[rev-vdW-DF2] adsorbed cyclo-CCCH(O)CHCHCH on the (10-15) surface of ruthenium: d_min(O–Ru), adsorbate O to surface Ru = 2.05 Å, d_min(C–Ru), adsorbate C to surface Ru = 2.04 Å, intramolecular O–C bond length of the adsorbed species = 1.46 Å, longest intra-adsorbate C-C bond length = 1.53 Å